First-principles data

Crystal; Symmetry; Case; Method; Energy relative to the unstrained structure [meV/atom]; avg. in-plane stress (+ = tension) [GPa]
Bi2O2Se; I4/mmm; ε_biax = +3.6% in the (110) plane; DFT-PBEsol; 21.91; 5.167